{"formula": "InGaZnO4 (amorphous, low density, 5.24 g/cm³)", "case": "O atom (bonded to 3 In and 1 Zn; 3.76 Å from the defect) at an O vacancy holding one H (charge -1; as H on metal; the missing O was bonded to 1 In, 1 Ga and 1 Zn; nearest metals Ga at 1.8 Å, Zn at 2.1 Å, In at 2.3 Å, Zn at 2.9 Å and Zn at 3.2 Å)", "xc": "HSE06 on r²SCAN geometries", "remark": "such values missed their lab check; a learned potential made the glass; it may ionize in a larger cell; metals trap two of the electrons, and in HSE06 such forms are almost never as stable as charge +1", "¹⁷O C_Q [MHz]": 4.03}
{"formula": "the gas-phase dissociative ionization e⁻ + CF3CH2OCF2CHF2 → CHF2CF2O + CF3CH2⁺ (rearranged) + 2 e⁻", "case": "parent molecule: 1,1,2,2-tetrafluoroethyl 2,2,2-trifluoroethyl ether", "xc": "PBE0-D3(BJ)//ωB97X-D3(BJ)", "thermochemical onset at 0 K [eV]": 12.65}
{"formula": "wurtzite AlN with Ca on 12.5% of the cation sites and compensating vacancies on 4.17% of the N sites", "case": "stress-free, one quasi-random Al42Ca6N46 cell", "xc": "r²SCAN+rVV10", "static relative permittivity ε_r normal to c at constant strain": 9.28, "static dielectric constant along c at fixed strain": 11.29}
{"formula": "hydroxylated monoclinic ZrO2(-111) with 4.5 bridging OH nm⁻²", "case": "reaction O-H* + Ru(tmm)(CO)3 → O-Ru(CO)3(tmm·H)* (Ru(tmm)(CO)3 = tricarbonyl(trimethylenemethane)ruthenium) at a full inhibitor layer of acetic acid (bound by AcOH + OH* → C2H3O2* + H2O; 4.5 per nm²), less one molecule per cell,, 1.33 nm² cell, gas at 10 Pa", "xc": "transition-state theory on HSE06-D3(BJ)//r²SCAN+rVV10", "remark": "not checked against measurements; with estimated vibrations", "log10[k(250 °C)/s⁻¹] for the adsorbed precursor state reacting": -7.1}
{"formula": "gaseous SnH2(NCMe)", "case": "name: (acetonitrile)dihydridotin", "xc": "binary-encounter-Bethe (BEB) theory on Hartree-Fock orbitals with an ωB97M-V threshold", "remark": "not checked against measurements", "peak value of the total electron ionisation cross-section Q_ion [Å²]": 11.6, "electron energy at which the ionization cross section peaks [eV]": 60}
{"formula": "gaseous SiF3Br⁻", "case": "doublet, anion of: bromotrifluorosilane", "xc": "ωB97X-D3(BJ)", "max. Hirshfeld spin on any one F atom": 0.09, "Hirshfeld spin population on the Br atom": 0.26}
{"formula": "the gas-phase reaction Sr(NEtMe)2 → Sr(NEtMe) + NEtMe", "xc": "r²SCAN-D4//PBE0-D3(BJ)", "remark": "not checked against measurements", "bond dissociation enthalpy at 298 K [kJ/mol]": 238.3}
{"formula": "α-Al2O3(0001) slab with a fluorinated surface holding 15.3 F per nm²", "case": "ligand transfer F* + NbCl5 → Cl* + NbFCl4, which hands Cl to a top Al atom (originally bonded to 3 O and 3 F), 1.37 nm² cell", "xc": "ωB97M-V//r²SCAN+rVV10", "remark": "not checked against measurements", "initial-state adsorption energy E_ads (negative values indicate binding) [eV]": -0.42, "ΔE (separated reactants → separated products, most stable surface structure found) [eV]": 0.79}
{"formula": "CH2C(CH2)OH(ads) → CH2C(CH)OH(ads) + H(ads) on the Ir(111) surface", "xc": "r²SCAN+rVV10//rev-vdW-DF2", "remark": "the same calculation in rev-vdW-DF2 missed its lab check", "activation barrier relative to the adsorbed reactant [eV]": 0.57}
{"formula": "w-AlN", "case": "Ti-for-Al substitution, in its lowest form at each charge", "xc": "DFT-r2SCAN", "remark": "not checked against measurements", "lowest eigenvalue of the elastic dipole tensor in charge state 0 (positive for lattice expansion) [eV]": 3.3, "P_2 (q = 0), elastic dipole tensor eigenvalue with P_1 ≤ P_2 ≤ P_3 (positive for expansion) [eV]": 7.1, "highest principal component of the elastic dipole tensor, P_max (charge state 0, positive for expansion of the host) [eV]": 9.0}
{"formula": "Mo(CO)6* dissociation into Mo(CO)5* and CO* on H-precovered Mo(110) (4.6 H/nm²)", "case": "1.75 nm² cell", "xc": "rev-vdW-DF2", "Mo–C distance in the transition state, breaking bond [Å]": 2.75, "absolute value of the transition-state imaginary frequency, frozen slab [cm-1]": 37, "total net Bader charge of the adsorbed species in the TS geometry [e]": -2.93, "ZPE(TS) − ZPE(reactant state) [eV]": 0.00}
{"formula": "β-Si3N4(0001) with 6.0 F and 6.0 NH per nm²", "case": "surface F atom (bonded to Al of the adsorbate; 1.8 Å above the adsorbate-free surface's top heavy atom) beside reacted AlMe2(OiPr) (split into C4H10AlFO (with F from the slab, on F) and CH3 (on Si)), coverage 0.67 per nm²", "xc": "r²SCAN on r²SCAN+rVV10 geometries", "remark": "other products may be lower", "ground-state q_Bader(F) [e]": -0.87, "QTAIM charge of F in the presence of the core hole, including the hole's charge [e]": -0.01}